First-principles data

compound & symmetry & functional & remark & result \\
\hline
monoclinic KLu$_2$NbO$_6$ & C2/m, no. 12 & PBEsol & doubtful & directional harmonic mean hole mass ⟨1/m$_h$*⟩⁻¹ 1.894 m_0 \\
trigonal Mg$_2$Al$_2$Se$_3$Te$_2$ & P$\bar{3}$m1, no. 164 & rVV10 & doubtful: two programs disagree under rVV10 & directional harmonic mean hole mass ⟨1/m$_h$*⟩⁻¹ 1.300 m_0 \\
monoclinic Sr$_2$CaB$_2$O$_6$ & C2/m, no. 12 & LDA & doubtful & directional harmonic mean hole mass ⟨1/m$_h$*⟩⁻¹ 1.533 m_0 \\
orthorhombic CsLuScF$_7$ & Amm2, no. 38 & TASK & doubtful & directional harmonic mean hole mass ⟨1/m$_h$*⟩⁻¹ 5.074 m_0 \\
GeB2ZrS3O3 & P1 & HSE06 & doubtful & directional harmonic mean hole mass ⟨1/m$_h$*⟩⁻¹ 2.016 m_0 \\
triclinic Y$_4$Se$_5$S & P$\bar{1}$, no. 2 & r²SCAN & doubtful & directional harmonic mean hole mass ⟨1/m$_h$*⟩⁻¹ 0.487 m_0 \\
tetragonal NaRbK$_2$OI$_2$ & I4mm, no. 107 & SCAN+rVV10 & doubtful & directional harmonic mean hole mass ⟨1/m$_h$*⟩⁻¹ 1.669 m_0 \\
hexagonal KNbTe$_2$ & P$\bar{6}$m2, no. 187 & PBEsol & doubtful & directional harmonic mean hole mass ⟨1/m$_h$*⟩⁻¹ 0.796 m_0 \\
orthorhombic In$_3$Ga$_2$P$_4$As & Imm2, no. 44 & PBEsol & - & directional harmonic mean hole mass ⟨1/m$_h$*⟩⁻¹ 0.119 m_0; arithmetic mean of the Voigt and Reuss shear moduli 36.92 GPa; E$_{VRH}$ 94.22 GPa; ν$_H$ 0.276; theoretical Vickers hardness (H$_v$, empirical model) 5.574 GPa \\
monoclinic BiIn$_2$ScTe$_6$ & Cm, no. 8 & r²SCAN+D3(BJ) & doubtful & directional harmonic mean hole mass ⟨1/m$_h$*⟩⁻¹ 0.422 m_0 \\
hexagonal LiCaScF$_6$ & P$\bar{6}$, no. 174 & PBEsol & doubtful & directional harmonic mean hole mass ⟨1/m$_h$*⟩⁻¹ 5.448 m_0 \\
orthorhombic Al$_5$PAsSb$_3$ & Imm2, no. 44 & r²SCAN+D3(BJ) & - & directional harmonic mean hole mass ⟨1/m$_h$*⟩⁻¹ 0.253 m_0 \\
triclinic BaSrB$_2$Se$_5$ & P1, no. 1 & r²SCAN & - & directional harmonic mean hole mass ⟨1/m$_h$*⟩⁻¹ 0.863 m_0 \\
cubic Ba$_2$CdSeO$_6$ & Fm$\bar{3}$m, no. 225 & SCAN & doubtful & directional harmonic mean hole mass ⟨1/m$_h$*⟩⁻¹ 1.488 m_0 \\
cubic NaCaP & F$\bar{4}$3m, no. 216 & mBEEF & doubtful & directional harmonic mean hole mass ⟨1/m$_h$*⟩⁻¹ 3.495 m_0 \\
Cd3MnSe4 & R3m & r²SCAN & not the ground state & directional harmonic mean hole mass ⟨1/m$_h$*⟩⁻¹ 0.303 m_0; maximum site-projected spin moment 4.507 Bohr magnetons \\